Computed values

## Pt3Li (Pm-3m, no. 221)
PET-OMAD-S (machine-learned potential) results
volume: 14 Å³ per atom

## CoIr2Si6 (P-3m1)
DFT (PBEsol) results
formation energy: -0.6 eV per atom

## Heusler Ru2HfSn (Fm-3m, no. 225)
AM05 results
volume: 16 Å³ per atom

## BaWO3 (Pm-3m, no. 221)
MS2 results
formation energy: -2.5 eV per atom

## AlB2-type ScB2, uniaxial strain ∥ [1-100]: -1.5%
optB86b-vdW results
density of states within about 0.2 eV of the Fermi level: 0.311 states/eV per atom
mean Fermi velocity: 5.976 10⁵ m/s
energy relative to the unstrained cell: 3.576 meV/atom
uniaxial stress, positive in tension: -7.575 GPa

## KNaO (F-43m), at 10 GPa
DFT (PBEsol) results
volume: 15 Å³ per atom

## SbSI (Pnma), +3% shear strain between [010] and [100]
HSE06@PBE results
calculated smallest direct gap: 2.318 eV
expt.: unstrained SbSI (paraelectric, Pnma): smallest direct gap = 1.88 eV (along c, 298 K, E parallel to c, absorption edge)

## SnGeSe2 (Pmc21, no. 26), -1.5% (001) biaxial strain
rev-vdW-DF2 results
longest distance from Se to its first shell of neighbours: 2.860 Å
strain normal to the (001) plane: 0.620 %

## Pb2SSe (R-3m)
PET-OMat-S (machine-learned potential) results
volume: 29 Å³ per atom

## Fe5Co4Ni (P4/mmm), on the lattice of Fe5Co4Pt
DFT (PBEsol) results
mean distance to the nearest neighbour: 2.454 Å
mean distance from the Ni site to its 12 nearest neighbours: 2.599 Å

## Mg3Zn5O8 (Pm, no. 6), [001]–[010] shear strain: +0.75%
PBEsol+D3 results
calculated band gap: 1.7 eV

## GeSi5 (P3m1)
r2SCAN meta-GGA results
bulk modulus: 93 GPa